crystal  space group  system  theory  remark  result
InGaAs2  Cm  +1.5% biaxial strain in the (001) plane, other dimensions held  r²SCAN  -  frequency of the lowest Γ-point optical mode (negative values denote imaginary frequencies) 46.27 cm⁻¹
GaAlPSb  Pmm2, No. 25  -  GGA-PBEsol  -  compression modulus 66 GPa
NbIrCoAl  F-43m, No. 216  -  r²SCAN  -  density of states within about 0.2 eV of the Fermi energy 0.165 states/eV per atom; average band velocity magnitude at E_F 1.763 10⁵ m/s; spin polarization ratio near the Fermi energy 96.24 %; maximum atom-resolved spin moment 1.724 μB
In2AlP2As  P3m1, No. 156  -1.5% (0001) biaxial strain  r²SCAN  -  frequency of the lowest Γ-point optical mode (negative values denote imaginary frequencies) 50.87 cm⁻¹; isotropic average of the lattice thermal conductivity tensor at 300 K 37.72 W m⁻¹ K⁻¹; κ_lat ⊥ c at 300 K 40.40 W m⁻¹ K⁻¹; κ_L along the c axis at 300 K 32.36 W m⁻¹ K⁻¹; direction-averaged lattice contribution to the thermal conductivity at 300 K with every element isotopically pure 37.84 W m⁻¹ K⁻¹
Pt3TeS2Se3  Cm, No. 8  -  r²SCAN+D3(BJ)  -  unit-cell parameter a 12.37 Å; b 3.720 Å; lattice parameter c 8.309 Å; crystallographic density D_x 8.888 g/cc; mean nearest-neighbour (NN) spacing 2.471 Å; lattice parameter β (conventional cell) 97.90 degrees
RuAg  Pmma, No. 51  -  HSE  -  calculated band gap 0.00 eV
KBaSb  P6_3/mmc, No. 194  -  GGA-PBEsol  without LO-TO splitting  highest optical phonon frequency at Γ 134 cm⁻¹
SrSiO3  R3m  on the lattice of SrCO3  HSE  -  calculated band gap 3.89 eV